Computed values

| formula | space group | theory | DD-r²SCANH direct–fundamental gap difference E$_g$,dir − E$_g$ [eV] |
|---|---|---|---|
| RbAuO2 | Cmcm | DD-r²SCANH with spin-orbit coupling | 0.54 |
| thallium aluminum molybdate | P$\bar{3}$m1 | DD-r²SCANH with spin-orbit coupling | 0.05 |
| KBaNbO4 | Pna21 | DD-r²SCANH with spin-orbit coupling | 0.00 |
| CsMgF3 | Pm-3m | DD-r²SCANH with spin-orbit coupling | 0.06 |
| CsRbMoSe4 | Pnma | DD-r²SCANH with spin-orbit coupling | 0.00 |
| MgRb$_2$H$_2$F$_2$ | I4/mmm | DD-r²SCANH with spin-orbit coupling | 0.01 |
| Ru$_3$Ti$_2$Sb$_2$ | R3m | DD-r²SCANH with spin-orbit coupling | 0.39 |
| CsTaB2O6 | Cm | DD-r²SCANH with spin-orbit coupling | 0.44 |
| TlC$_2$O$_2$ | C2/m | DD-r²SCANH with spin-orbit coupling | 0.06 |
| MoHg$_2$O$_2$F$_4$ | P1 | DD-r²SCANH with spin-orbit coupling | 0.06 |
| AuCuH$_2$S$_2$ | P2/c | DD-r²SCANH with spin-orbit coupling | 0.58 |
| SrMgTaN3 | Cc | DD-r²SCANH with spin-orbit coupling | 0.12 |
| beta-BiCsS$_2$ | - | DD-r²SCANH with spin-orbit coupling | 0.19 |
| BiGeSbO$_6$ | P312 | DD-r²SCANH with spin-orbit coupling | 0.31 |
| CaTl$_2$Se$_2$ | R$\bar{3}$m | DD-r²SCANH with spin-orbit coupling | 0.30 |
| defect chalcopyrite CdAl2Te4 | I-4 | DD-r²SCANH with spin-orbit coupling | 0.00 |